Calculated properties

1. tetragonal Y3Cu2In [P4/mmm, no. 123]: DFT-r2SCAN small-sphere absorption in water over the 400–700 nm range 18 μm²/μm³, small-sphere absorption in water over the 700–1350 nm range 8.1 μm²/μm³
2. cubic V2WCr [Fm-3m, no. 225]: DFT-r2SCAN small-sphere absorption in water over the 400–700 nm range 9.3 μm²/μm³, small-sphere absorption in water over the 700–1350 nm range 3.9 μm²/μm³
3. Y3RuIr2In2Sn [Amm2]: DFT-r2SCAN small-sphere absorption in water over the 400–700 nm range 16 μm²/μm³, small-sphere absorption in water over the 700–1350 nm range 6.0 μm²/μm³
4. hexagonal Y3PdAu2In3 [P-62m, no. 189]: DFT-r2SCAN small-sphere absorption in water over the 400–700 nm range 15 μm²/μm³, small-sphere absorption in water over the 700–1350 nm range 4.9 μm²/μm³
5. trigonal Mg6Pd10Cu [P-31m, no. 162]: DFT-r2SCAN small-sphere absorption in water over the 400–700 nm range 23 μm²/μm³, small-sphere absorption in water over the 700–1350 nm range 5.4 μm²/μm³
6. ErRh3B [Pm-3m]: DFT-r2SCAN small-sphere absorption in water over the 400–700 nm range 10 μm²/μm³, small-sphere absorption in water over the 700–1350 nm range 3.5 μm²/μm³
7. orthorhombic Sr3Ni2In3 [Cmcm, no. 63]: DFT-r2SCAN small-sphere absorption in water over the 400–700 nm range 29 μm²/μm³, small-sphere absorption in water over the 700–1350 nm range 6.8 μm²/μm³
8. rhombohedral HfTa2Nb2 [R-3m, no. 166]: DFT-r2SCAN small-sphere absorption in water over the 400–700 nm range 18 μm²/μm³, small-sphere absorption in water over the 700–1350 nm range 3.1 μm²/μm³
9. tetragonal LaRhGeSi2 [I4mm, no. 107]: DFT-r2SCAN small-sphere absorption in water over the 400–700 nm range 13 μm²/μm³, small-sphere absorption in water over the 700–1350 nm range 4.5 μm²/μm³
10. tetragonal Nb5W4 [I4/mmm, no. 139]: DFT-r2SCAN small-sphere absorption in water over the 400–700 nm range 11 μm²/μm³, small-sphere absorption in water over the 700–1350 nm range 4.2 μm²/μm³
11. Co2Sn3 [P63/mmc]: DFT-r2SCAN small-sphere absorption in water over the 400–700 nm range 12 μm²/μm³, small-sphere absorption in water over the 700–1350 nm range 4.4 μm²/μm³
12. orthorhombic Ca2Rh2In [Immm, no. 71]: DFT-r2SCAN small-sphere absorption in water over the 400–700 nm range 18 μm²/μm³, small-sphere absorption in water over the 700–1350 nm range 6.4 μm²/μm³
13. rhombohedral BaGa [R-3m, no. 166]: r2SCAN+rVV10 small-sphere absorption in water over the 400–700 nm range 25 μm²/μm³, small-sphere absorption in water over the 700–1350 nm range 7.8 μm²/μm³
14. rhombohedral LaAuBi [R-3m, no. 166]: r2SCAN+rVV10 small-sphere absorption in water over the 400–700 nm range 15 μm²/μm³, small-sphere absorption in water over the 700–1350 nm range 8.2 μm²/μm³
15. monoclinic Tm5Ru2 [C2/c, no. 15]: DFT-r2SCAN small-sphere absorption in water over the 400–700 nm range 13 μm²/μm³, small-sphere absorption in water over the 700–1350 nm range 5.5 μm²/μm³
16. Mg2Pt6B [P4/mmm]: DFT-r2SCAN small-sphere absorption in water over the 400–700 nm range 15 μm²/μm³, small-sphere absorption in water over the 700–1350 nm range 2.5 μm²/μm³